Simulation summary

WMoS$_{2}$Te$_{2}$ (P-6m2, no. 187), +0.75% shear, axes [11-20] and [0001] by PBE+D3(BJ) (remark: without LO-TO splitting) -> top zone-centre optical mode 404 cm^-1